{"compound": "CrGeVO6", "space_group": "P4_2nm, no. 102", "method": "r²SCAN+U", "largest spin magnetic moment in an atom-centered sphere [μB]": 2.33, "energy of the most stable non-altermagnetic spin configuration with respect to the most stable altermagnetic one [meV per magnetic atom]": -0.6}
{"compound": "Sc3ZrBi4", "space_group": "Cmmm, no. 65", "method": "r²SCAN+rVV10", "Re(ε) at 633 nm": 10, "imaginary part of the dielectric constant at a wavelength of 633 nm": 18}